Computed values

LaCu2O4 in C2/c, start: HSE06; DFT (HSE06); band gap of the HSE06 run from which G0W0 starts: 1.50 eV
NiO in Fm-3m, start: HSE06; DFT (HSE06); band gap of the HSE06 run from which G0W0 starts: 4.45 eV